Computed values

SiO2/Si(001) (model 3), regular Si-Si bond with added F (charge -1; 0.4 Å into the Si from the interface; nearest its centre are Si at 0.7 Å, O at 1.1 Å and O at 1.9 Å) in a stack | PBEsol on HSE06 geometries (remark: atoms' shifts narrowly missed their lab check; one small model of the interface; the passivant doesn't stay bonded at the defect; the named bond stays whole, and another breaks) | defect-induced initial-state O 1s CLS of a single atom at 6.2 Å from the centre of the defect: -0.18 eV | defect-induced initial-state Si 2p CLS of a single atom at 6.5 Å from the centre of the defect: -0.46 eV